Computed values

Q: What does r²SCAN give for ZrRhSn (space group No. 189)?
A: The volumetric mass density is 9.10 g/cm^3, the energy above the convex hull of competing phases is 13 meV/atom, the cohesive energy is 5.62 eV/atom and the D(E_F) is 0.22 per eV per atom.

Task: estimate the r²SCAN+U result for Ca3Co3Fe2O12 (space group Pm).
Answer: volumetric mass density 4.85 g/cm^3, energy above the convex hull of competing phases 120 meV/atom and D(E_F) 0.14 per eV per atom